DFT results

PET-MAD-S 1.6 (machine-learned potential) gives Ca3WN3 [P63/m] a ΔEf of -1.1 eV per atom.